r²SCAN run on cesium copper arsenide CsCuAs [C2/m] finished: lattice constant a = 14.09 Å, lattice constant b = 4.168 Å, lattice constant c = 6.747 Å
r²SCAN run on zirconium titanium ruthenium nitride Zr2TiRuN4 [P21/m] finished: lattice constant a = 5.173 Å, lattice constant b = 3.221 Å, lattice constant c = 10.43 Å, density = 7.449 g/cm³, mean distance to the nearest neighbour = 2.151 Å, β of the conventional cell = 96.21 °
r²SCAN+D3(BJ) run on Ca2Al2Se5 [P-3m1], Te substituting for Se (6-fold site), 1 in 20 finished: lattice constant a = 4.018 Å, lattice constant c = 16.71 Å, mean distance from the doped site to its 6 nearest neighbours = 3.008 Å, change in volume per atom = 1.314 %
r²SCAN run on Ba2LuTaO6 [Fm-3m], Y substituting for Ba, 1 in 8 finished: lattice constant a = 8.364 Å, change in volume per atom = -0.752 %
r²SCAN run on titanium niobium boride TiNb2B2 [P4/mbm] finished: lattice constant a = 6.124 Å, lattice constant c = 3.276 Å, density = 6.903 g/cm³, mean distance to the nearest neighbour = 2.204 Å, shortest distance between two atoms = 1.827 Å
r²SCAN run on Cs2KCuF6 double perovskite, fluorine-site oxygen (O_F), substituted fraction x = 1/24 finished: lattice constant a = 8.957 Å, mean distance from the doped site to its nearest neighbour = 1.868 Å, change in volume per atom = 0.336 %
HSE06 run on chalcopyrite AgAlS2, silver-site sodium (Na_Ag), substituted fraction x = 1/10 finished: lattice constant a = 5.776 Å, lattice constant c = 10.33 Å, mean distance from the doped site to its 4 nearest neighbours = 2.667 Å, change in volume per atom = 0.654 %
r²SCAN run on Nb-V-Mo compound NbVMo6 [Amm2], niobium-site hafnium (Hf_Nb), substituted fraction x = 1/4 finished: lattice constant a = 4.452 Å, lattice constant b = 6.307 Å, lattice constant c = 8.919 Å, mean distance from the doped site to its 8 nearest neighbours = 2.763 Å, change in volume per atom = 0.446 %